r2SCAN gives Ca2 H6 Pd1 (I4/mmm) a volume of 9.9 Å3/atom.
r2SCAN+rVV10 gives C<sub>11</sub>H<sub>15</sub>BO<sub>3</sub> (P-1) a volume of 8.7 Å3/atom.
r2SCAN+U gives SrCo(AsO4)(OH) (P212121) a volume of 11.8 Å3/atom.
r2SCAN gives Al2 Pt3 Zn1 (P4/mmm) a volume of 14.3 Å3/atom.
r2SCAN+rVV10 predicts that SrCuSbTe3 (P21/m) has a volume of 30.5 Å3/atom.
r2SCAN predicts that As4 Hf1 Ni4 Ti1 Zr1 (Pm) has a volume of 15.5 Å3/atom.
r2SCAN+rVV10 predicts that In1 Po1 (R3m) has a volume of 38.0 Å3/atom.
r2SCAN predicts that Ge2 Mn1 (I4/mcm) has a volume of 15.2 Å3/atom.